First-principles data

ωB97M-V/SMD//B3LYP-D4 predicts that the intermediate in the aqueous cleavage of the Si-N bond of SiH-NH at a corner of the cage Si4(NH)6, whose other corners bear H (a cluster model of silicon nitride) by water (helped by H3PO4) (3 further explicit waters, etchant at 1 mol/L, associative path; at this point: adduct) has a Si-N Wiberg bond order (bond to the leaving group) of 0.41, an intrinsic atomic orbital (IAO) charge on the Si center of 1.47 e, a net atomic charge of the leaving N from IAO population analysis of -0.95 e and a Si-O Wiberg bond order (new bond) of 0.40.
ωB97M-V/SMD//B3LYP-D4 predicts that the first transition state for Si-N bond cleavage in the silicon nitride cluster model Si(NH₂)₃-NHSiF₃ by H₃PO₄ in water (3 further explicit waters, etchant at 1 mol/L, associative path; at this point: Si-O forms) has a Si-N Wiberg bond order (bond to the leaving group) of 0.73, an intrinsic atomic orbital (IAO) charge on the Si center of 1.75 e, a net atomic charge of the leaving N from IAO population analysis of -1.21 e and a Si-O Wiberg bond order (forming bond) of 0.17.
ωB97M-V/SMD//B3LYP-D4 gives the eighth transition state in the aqueous cleavage of the Si-N bond of Si(NH2)2F-NHSiH3 (a cluster model of silicon nitride) by water (helped by H2SO4) (3 further explicit waters, etchant at 1 mol/L, its parts already together, associative path; at this point: H transfer) a Si-N Wiberg bond order (bond to the leaving group) of 0.47, an intrinsic atomic orbital (IAO) charge on the Si center of 1.81 e and a net atomic charge of the leaving N from IAO population analysis of -0.94 e.
ωB97M-V/SMD//B3LYP-D4 predicts that the second intermediate in the aqueous cleavage of the Si-N bond of Si(OSiH3)3-NHSiH3 (a cluster model of silicon oxynitride) by HF2⁻ (3 further explicit waters, etchant at 1 mol/L, associative path; at this point: adduct) has a Si-N Wiberg bond order (bond to the leaving group) of 0.45, an intrinsic atomic orbital (IAO) charge on the Si center of 1.87 e, a net atomic charge of the leaving N from IAO population analysis of -0.94 e and a Si-F Wiberg bond order (new bond) of 0.48.
ωB97M-V/SMD//B3LYP-D4 predicts that the first transition state in the aqueous cleavage of the Si-N bond of Si(NHSiH3)3-NH2 (a cluster model of silicon nitride) by F⁻ with NH4⁺ (3 further explicit waters, etchant at 1 mol/L, its parts already together, associative path; at this point: Si-F forms) has a Si-N Wiberg bond order (bond to the leaving group) of 0.56, an intrinsic atomic orbital (IAO) charge on the Si center of 1.74 e, a net atomic charge of the leaving N from IAO population analysis of -0.80 e and a Si-F Wiberg bond order (forming bond) of 0.19.
ωB97M-V/SMD//B3LYP-D4 predicts that the Si(NH₂)₂(OH)-NHSiH₃ cluster model of silicon nitride at the third transition state of H₂SO₄-mediated Si–N bond hydrolysis in water (3 further explicit waters, etchant at 1 mol/L, its parts already together, associative path; at this point: H transfer) has a Si-N Wiberg bond order (bond to the leaving group) of 0.61, an intrinsic atomic orbital (IAO) charge on the Si center of 1.80 e and a net atomic charge of the leaving N from IAO population analysis of -1.06 e.
ωB97M-V/SMD//B3LYP-D4 gives the third intermediate in the aqueous cleavage of the Si-N bond of SiF3-NHSiH3 (a cluster model of silicon nitride) by HF (3 further explicit waters, etchant at 1 mol/L, associative path; at this point: adduct) a Si-N Wiberg bond order (bond to the leaving group) of 0.44, an intrinsic atomic orbital (IAO) charge on the Si center of 1.99 e, a net atomic charge of the leaving N from IAO population analysis of -0.94 e and a Si-O Wiberg bond order (new bond) of 0.40.
ωB97M-V/SMD//B3LYP-D4 predicts that the fifth intermediate in the aqueous cleavage of the Si-N bond of Si(NH2)3-N(SiH3)2 (a cluster model of silicon nitride) by water (helped by H3PO4) (3 further explicit waters, etchant at 1 mol/L, associative path; at this point: adduct) has a Si-N Wiberg bond order (bond to the leaving group) of 0.45, an intrinsic atomic orbital (IAO) charge on the Si center of 1.72 e and a net atomic charge of the leaving N from IAO population analysis of -1.10 e.
ωB97M-V/SMD//B3LYP-D4 predicts that transition state 2 of the aqueous SiF₃-NH₂ + HF reaction (Si-N cleavage, silicon nitride cluster model) (3 further explicit waters, etchant at 1 mol/L, associative path; at this point: H transfer) has a Si-N Wiberg bond order (bond to the leaving group) of 0.67, an intrinsic atomic orbital (IAO) charge on the Si center of 2.03 e and a net atomic charge of the leaving N from IAO population analysis of -0.96 e.
ωB97M-V/SMD//B3LYP-D4 gives the second transition state in the aqueous cleavage of the Si-N bond of Si(NHSiH3)2(OH)-NHSiH3 (a cluster model of silicon nitride) by HF2⁻ with NH4⁺ (3 further explicit waters, etchant at 1 mol/L, its parts already together, associative path; at this point: Si-N breaks) a Si-N Wiberg bond order (bond to the leaving group) of 0.13, an intrinsic atomic orbital (IAO) charge on the Si center of 1.84 e and a net atomic charge of the leaving N from IAO population analysis of -1.00 e.
ωB97M-V/SMD//B3LYP-D4 predicts that the second transition state in the aqueous cleavage of the Si-N bond of Si(NH2)2(OH)-N(SiH3)2 (a cluster model of silicon nitride) by water (3 further explicit waters, in pure water, associative path; at this point: Si-N breaks and 2 H transfers) has a Si-N Wiberg bond order (bond to the leaving group) of 0.42, an intrinsic atomic orbital (IAO) charge on the Si center of 1.77 e and a net atomic charge of the leaving N from IAO population analysis of -1.18 e.
ωB97M-V/SMD//B3LYP-D4 gives the first intermediate in the aqueous cleavage of the Si-N bond of Si(OPO(OH)2)(OH)2-NHSiH3 (a cluster model of nitride in phosphoric acid) by water (3 further explicit waters, in pure water, associative path; at this point: adduct) a Si-N Wiberg bond order (bond to the leaving group) of 0.46, an intrinsic atomic orbital (IAO) charge on the Si center of 1.86 e and a net atomic charge of the leaving N from IAO population analysis of -0.93 e.
ωB97M-V/SMD//B3LYP-D4 gives the intermediate in the aqueous cleavage of the Si-N bond of Si(OH)2-NH in the ring Si(OH)2NH(SiH2NH) (a cluster model of silicon nitride) by F⁻ (3 further explicit waters, etchant at 1 mol/L, associative path; at this point: adduct) a Si-N Wiberg bond order (bond to the leaving group) of 0.53, an intrinsic atomic orbital (IAO) charge on the Si center of 1.82 e, a net atomic charge of the leaving N from IAO population analysis of -1.19 e and a Si-F Wiberg bond order (new bond) of 0.48.
ωB97M-V/SMD//B3LYP-D4 predicts that the second transition state in the aqueous cleavage of the Si-N bond of Si(NHSiH3)(OSiH3)(OH)-NHSiH3 (a cluster model of silicon oxynitride) by OH⁻ (3 further explicit waters, etchant at 1 mol/L, associative path; at this point: H transfer) has a Si-N Wiberg bond order (bond to the leaving group) of 0.48, an intrinsic atomic orbital (IAO) charge on the Si center of 1.77 e and a net atomic charge of the leaving N from IAO population analysis of -1.05 e.
ωB97M-V/SMD//B3LYP-D4 gives the second transition state for Si–N bond breaking in SiCN wet etching by aqueous HF with H₃O⁺ (cluster model Si(CH₂SiH₃)(OH)₂-NHSiH₃) (3 further explicit waters, etchant at 1 mol/L, its parts already together, associative path; at this point: Si-N breaks) a Si-N Wiberg bond order (bond to the leaving group) of 0.10, an intrinsic atomic orbital (IAO) charge on the Si center of 1.88 e and a net atomic charge of the leaving N from IAO population analysis of -1.00 e.
ωB97M-V/SMD//B3LYP-D4 gives the second transition state in the aqueous cleavage of the Si-N bond of Si(OSiH3)3-NHSiH3 (a cluster model of silicon oxynitride) by HF (3 further explicit waters, etchant at 1 mol/L, associative path; at this point: H transfer) a Si-N Wiberg bond order (bond to the leaving group) of 0.64, an intrinsic atomic orbital (IAO) charge on the Si center of 1.86 e and a net atomic charge of the leaving N from IAO population analysis of -1.08 e.
ωB97M-V/SMD//B3LYP-D4 gives the first intermediate in the aqueous cleavage of the Si-N bond of Si(NH2)F2-NHSiH3 (a cluster model of silicon nitride) by H3PO4 (3 further explicit waters, etchant at 1 mol/L, associative path; at this point: adduct) a Si-N Wiberg bond order (bond to the leaving group) of 0.81, an intrinsic atomic orbital (IAO) charge on the Si center of 1.91 e, a net atomic charge of the leaving N from IAO population analysis of -1.19 e and a Si-O Wiberg bond order (new bond) of 0.61.
ωB97M-V/SMD//B3LYP-D4 gives the fourth transition state in the aqueous cleavage of the Si-N bond of Si(NH2)3-NHSi(OH)3 (a cluster model of silicon nitride) by OH⁻ (3 further explicit waters, etchant at 1 mol/L, associative path; at this point: H transfer) a Si-N Wiberg bond order (bond to the leaving group) of 0.44, an intrinsic atomic orbital (IAO) charge on the Si center of 1.72 e and a net atomic charge of the leaving N from IAO population analysis of -0.95 e.
ωB97M-V/SMD//B3LYP-D4 gives the second intermediate formed during Si–N scission of the Si3N4 model cluster Si(OH)₃-NH₂ by OH⁻ in water (3 further explicit waters, etchant at 1 mol/L, associative path; at this point: adduct) a Si-N Wiberg bond order (bond to the leaving group) of 0.37, an intrinsic atomic orbital (IAO) charge on the Si center of 1.85 e and a net atomic charge of the leaving N from IAO population analysis of -0.76 e.
ωB97M-V/SMD//B3LYP-D4 predicts that the first transition state in the aqueous cleavage of the Si-N bond of Si(NH2)3-NHSiH3 (a cluster model of silicon nitride) by water (helped by ethylenediamine) (3 further explicit waters, etchant at 1 mol/L, associative path; at this point: Si-O forms) has a Si-N Wiberg bond order (bond to the leaving group) of 0.76, an intrinsic atomic orbital (IAO) charge on the Si center of 1.71 e, a net atomic charge of the leaving N from IAO population analysis of -1.18 e and a Si-O Wiberg bond order (forming bond) of 0.20.
ωB97M-V/SMD//B3LYP-D4 gives the third transition state in the aqueous cleavage of the Si-N bond of Si(NH2)3-NH2 (a cluster model of silicon nitride) by two HF (3 further explicit waters, etchant at 1 mol/L, its parts already together, associative path; at this point: Si-N breaks) a Si-N Wiberg bond order (bond to the leaving group) of 0.06, an intrinsic atomic orbital (IAO) charge on the Si center of 1.89 e and a net atomic charge of the leaving N from IAO population analysis of -0.87 e.
ωB97M-V/SMD//B3LYP-D4 gives the fourth intermediate in the aqueous cleavage of the Si-N bond of SiH2(NH2)-NHSiH3 (a cluster model of hydrogen-rich nitride or polysilazane) by water (helped by H3PO4) (3 further explicit waters, etchant at 1 mol/L, associative path; at this point: adduct) a Si-N Wiberg bond order (bond to the leaving group) of 0.44, an intrinsic atomic orbital (IAO) charge on the Si center of 1.24 e and a net atomic charge of the leaving N from IAO population analysis of -0.93 e.
ωB97M-V/SMD//B3LYP-D4 predicts that the third intermediate in the aqueous cleavage of the Si-N bond of Si(NH2)3-NHSi(OH)3 (a cluster model of silicon nitride) by acid hydrolysis with H3O⁺ (3 further explicit waters, etchant at 1 mol/L, associative path; at this point: adduct) has a Si-N Wiberg bond order (bond to the leaving group) of 0.75, an intrinsic atomic orbital (IAO) charge on the Si center of 1.75 e, a net atomic charge of the leaving N from IAO population analysis of -1.21 e and a Si-O Wiberg bond order (new bond) of 0.72.
ωB97M-V/SMD//B3LYP-D4 predicts that the fourth transition state in the aqueous cleavage of the Si-N bond of Si(NH2)3-NHSiH3 (a cluster model of silicon nitride) by HF with H3O⁺ (3 further explicit waters, etchant at 1 mol/L, its parts already together, associative path; at this point: H transfer) has a Si-N Wiberg bond order (bond to the leaving group) of 0.55, an intrinsic atomic orbital (IAO) charge on the Si center of 1.78 e and a net atomic charge of the leaving N from IAO population analysis of -1.01 e.
ωB97M-V/SMD//B3LYP-D4 predicts that the second transition state of the Si-N bond-breaking wet-etch reaction of SiF₃-NHSi(OH)₃ (SiN_x cluster model) with aqueous OH⁻ (3 further explicit waters, etchant at 1 mol/L, associative path; at this point: Si-O forms) has a Si-N Wiberg bond order (bond to the leaving group) of 0.69, an intrinsic atomic orbital (IAO) charge on the Si center of 1.93 e, a net atomic charge of the leaving N from IAO population analysis of -1.22 e and a Si-O Wiberg bond order (forming bond) of 0.15.
ωB97M-V/SMD//B3LYP-D4 gives the fourth transition state in the aqueous cleavage of the Si-N bond of Si(NH2)3-NHSiF3 (a cluster model of silicon nitride) by HF with H3O⁺ (3 further explicit waters, etchant at 1 mol/L, its parts already together, associative path; at this point: Si-F forms) a Si-N Wiberg bond order (bond to the leaving group) of 0.73, an intrinsic atomic orbital (IAO) charge on the Si center of 1.78 e, a net atomic charge of the leaving N from IAO population analysis of -1.21 e and a Si-F Wiberg bond order (forming bond) of 0.09.
ωB97M-V/SMD//B3LYP-D4 predicts that the third transition state in the aqueous cleavage of the Si-N bond of Si(NH2)3-NHSi(NH2)3 (a cluster model of silicon nitride) by H3PO4 (3 further explicit waters, etchant at 1 mol/L, associative path; at this point: Si-N breaks) has a Si-N Wiberg bond order (bond to the leaving group) of 0.13, an intrinsic atomic orbital (IAO) charge on the Si center of 1.77 e and a net atomic charge of the leaving N from IAO population analysis of -1.00 e.
ωB97M-V/SMD//B3LYP-D4 predicts that the first transition structure for hydrolytic Si–N bond scission aided by H₂SO₄ in Si(NHSiH₃)₃-NH₂ (a molecular model of silicon nitride) in aqueous medium (3 further explicit waters, etchant at 1 mol/L, its parts already together, associative path; at this point: Si-O forms) has a Si-N Wiberg bond order (bond to the leaving group) of 0.50, an intrinsic atomic orbital (IAO) charge on the Si center of 1.72 e, a net atomic charge of the leaving N from IAO population analysis of -0.76 e and a Si-O Wiberg bond order (forming bond) of 0.18.
ωB97M-V/SMD//B3LYP-D4 predicts that the second transition state in the aqueous cleavage of the Si-N bond of Si(CH3)(NH2)2-NHSiH3 (a cluster model of SiCN) by acid hydrolysis with H3O⁺ (3 further explicit waters, etchant at 1 mol/L, associative path; at this point: H transfer) has a Si-N Wiberg bond order (bond to the leaving group) of 0.77, an intrinsic atomic orbital (IAO) charge on the Si center of 1.66 e and a net atomic charge of the leaving N from IAO population analysis of -1.17 e.
ωB97M-V/SMD//B3LYP-D4 gives the second intermediate in the aqueous cleavage of the Si-N bond of Si(NH2)3-NH2 (a cluster model of silicon nitride) by HF with H3PO4 (3 further explicit waters, etchant at 1 mol/L, its parts already together, associative path; at this point: adduct) a Si-N Wiberg bond order (bond to the leaving group) of 0.47, an intrinsic atomic orbital (IAO) charge on the Si center of 1.82 e, a net atomic charge of the leaving N from IAO population analysis of -0.79 e and a Si-F Wiberg bond order (new bond) of 0.52.
ωB97M-V/SMD//B3LYP-D4 gives the third intermediate in the aqueous cleavage of the Si-N bond of Si(SiH3)(NH2)2-NHSiH3 (a cluster model of silicon-rich nitride) by H3PO4 (3 further explicit waters, etchant at 1 mol/L, associative path; at this point: adduct) a Si-N Wiberg bond order (bond to the leaving group) of 0.42, an intrinsic atomic orbital (IAO) charge on the Si center of 1.36 e, a net atomic charge of the leaving N from IAO population analysis of -0.94 e and a Si-O Wiberg bond order (new bond) of 0.66.
ωB97M-V/SMD//B3LYP-D4 gives the second transition state in the aqueous cleavage of the Si-N bond of Si(NH2)3-NHSi(CH3)3 (a cluster model of SiCN) by water (3 further explicit waters, in pure water, associative path; at this point: H transfer) a Si-N Wiberg bond order (bond to the leaving group) of 0.58, an intrinsic atomic orbital (IAO) charge on the Si center of 1.73 e and a net atomic charge of the leaving N from IAO population analysis of -1.01 e.